compound, space group, system, method, remark, result
ZrNb2CN2, "P3m1, trigonal", -, DFT (LDA), -, DOS near EF (about ±0.2 eV) 0.413 states/eV per atom
CoRhAl2, P4/mmm, -, DFT (PBEsol), -, DOS near EF (about ±0.2 eV) 0.359 states/eV per atom; average band velocity magnitude at EF 3.559 10⁵ m/s; spin polarisation of the electronic states near the Fermi level 23.28 %; maximum local spin moment 0.280 Bohr magnetons
ReTiS2Se2, "P3m1, trigonal", pressurized to 1.5 GPa, rVV10, -, DOS near EF (about ±0.2 eV) 0.774 states/eV per atom
MnFe5Sn2Ge2, Cm, +2% uniaxial strain along [100], DFT (PBE), -, DOS near EF (about ±0.2 eV) 0.538 states/eV per atom; spin polarisation of the electronic states near the Fermi level -3.17 %; maximum local spin moment 2.153 Bohr magnetons; total energy per atom referenced to zero strain 3.731 meV/atom; tension-positive uniaxial stress 3.810 GPa
MnFe2Ni3, "P2/m, monoclinic", "+3% equibiaxial strain in (001), other strain components zero", DFT (PBE), -, DOS near EF (about ±0.2 eV) 0.709 states/eV per atom; spin polarisation of the electronic states near the Fermi level -43.47 %; maximum local spin moment 3.392 Bohr magnetons; average in-plane stress (tensile positive) 10.33 GPa
ordered Sr0.5Ba0.5RuO3, "Fm-3m, cubic", pressurized to 4 GPa, DFT (r2SCAN), -, DOS near EF (about ±0.2 eV) 0.270 states/eV per atom; spin polarisation of the electronic states near the Fermi level -57.90 %; maximum local spin moment 1.445 Bohr magnetons
In4N2PSb, "Cm, monoclinic", "+2% equibiaxial strain in (001), other strain components zero", r²SCAN+SOC, -, DOS near EF (about ±0.2 eV) 0.179 states/eV per atom
TaGeSi, "P3_212, trigonal", "biaxial ε∥ = -1%, (11-20) plane", DFT (PBE), -, DOS near EF (about ±0.2 eV) 0.368 states/eV per atom; total energy per atom referenced to zero strain 4.018 meV/atom; average in-plane stress (tensile positive) -4.309 GPa
FePtPdNi, "Pmmm, orthorhombic", "+2% strain along [001], no Poisson relaxation", optB86b-vdW, -, DOS near EF (about ±0.2 eV) 0.918 states/eV per atom; average band velocity magnitude at EF 2.837 10⁵ m/s; spin polarisation of the electronic states near the Fermi level -60.49 %; maximum local spin moment 3.175 Bohr magnetons
Co4HfZrSi4, C2/m, -, optB86b-vdW, -, DOS near EF (about ±0.2 eV) 0.519 states/eV per atom
Ag2PbPBr, Cmmm, -, DFT (r2SCAN), -, DOS near EF (about ±0.2 eV) 0.288 states/eV per atom
IrPt2CuAl2, "P-4m2, tetragonal", -, DFT (PBE), doubtful, DOS near EF (about ±0.2 eV) 0.448 states/eV per atom
RuNi2Si, "Fm-3m, cubic", -, WC, -, DOS near EF (about ±0.2 eV) 1.197 states/eV per atom; average band velocity magnitude at EF 1.718 10⁵ m/s
CdSnPSb, "R3m, rhombohedral", pressurized to 6 GPa, DFT (PBEsol), -, DOS near EF (about ±0.2 eV) 0.380 states/eV per atom
MoNbN2, "R-3m, rhombohedral", keeping the ZrNbN2 lattice, LAK, -, DOS near EF (about ±0.2 eV) 0.754 states/eV per atom; average band velocity magnitude at EF 4.786 10⁵ m/s
Fe3Co3Mg2C2, P4mm, +0.5% uniaxial strain along [110], DFT (PBEsol), -, DOS near EF (about ±0.2 eV) 0.725 states/eV per atom; spin polarisation of the electronic states near the Fermi level -68.55 %; maximum local spin moment 1.426 Bohr magnetons; total energy per atom referenced to zero strain 0.241 meV/atom; tension-positive uniaxial stress 1.362 GPa
NaAg, Fd-3m, on the lattice of NaIn, DFT (PBE), -, "DOS near EF (about ±0.2 eV) 0.336 states/eV per atom; average band velocity magnitude at EF 8.505 10⁵ m/s; direction-averaged Drude plasma frequency 5.291 eV; bulk resistivity × MFP, directional mean 16.53 10⁻¹⁶ Ω m²"
IrAgCu, "P3m1, trigonal", keeping the CoAgCu lattice, DFT (r2SCAN), -, DOS near EF (about ±0.2 eV) 0.638 states/eV per atom
CoMn, "Pm-3m, cubic", -, DFT (r2SCAN), -, DOS near EF (about ±0.2 eV) 0.743 states/eV per atom; spin polarisation of the electronic states near the Fermi level 87.10 %; maximum local spin moment 2.990 Bohr magnetons
LaB6 (lanthanum hexaboride), "Pm-3m, cubic", -, WC, -, DOS near EF (about ±0.2 eV) 0.132 states/eV per atom
ordered Pt2Si0.5Ge2.5, "Imm2, orthorhombic", keeping the Sn4SiGe5 lattice, DFT (PBE), "doubtful: a control may not isolate what it is meant to, or may not be quite as described", DOS near EF (about ±0.2 eV) 0.610 states/eV per atom
SnSiTe, "P4/nmm, tetragonal", -, DFT (PBEsol), -, DOS near EF (about ±0.2 eV) 0.410 states/eV per atom
TaS2, -, sheet, rev-vdW-DF2, -, DOS near EF (about ±0.2 eV) 0.500 states/eV per atom
W5Co3Pt2, "P4/mmm, tetragonal", +1.5% shear deformation between [001] and [100], DFT (PBE), -, DOS near EF (about ±0.2 eV) 0.675 states/eV per atom; total energy per atom referenced to zero strain 1.781 meV/atom; shearing stress 2.672 GPa